Simulation summary

Crystal, Case, Theory, Remark, Shortest adsorbate-surface F(ads)···Rh(surf) contact (non-bonded) [Å], Largest Δr(S–F) upon adsorption [Å]
SF6 adsorbed on bare Rh(111), "coverage 1.01 per nm², intact", r2SCAN+rVV10, "at best metastable, as a reacted form is lower in r2SCAN+rVV10", 3.07, 0.006